{"formula": "intermetallic NbIr2Rh", "sg": "P4/mmm", "case": "Zr_Nb defect, site fraction 1/8", "xc": "OFR2", "density of states within about 0.4 eV of the Fermi level [states/eV per atom]": 0.488}
{"formula": "Zr2AuB2 (zirconium gold boride)", "sg": "Cmmm", "xc": "hybrid DFT (HSE06)", "density of states within about 0.4 eV of the Fermi level [states/eV per atom]": 0.382}
{"formula": "TiNbSi2As2", "sg": "P4mm", "case": "Mo substituting for Ti, 1 in 4", "xc": "vdW-DF2", "density of states within about 0.4 eV of the Fermi level [states/eV per atom]": 0.294}
{"formula": "PtTe (platinum telluride)", "sg": "R-3m", "case": "Zr_Pt defect, site fraction 1/14", "xc": "optB88-vdW", "density of states within about 0.4 eV of the Fermi level [states/eV per atom]": 0.491}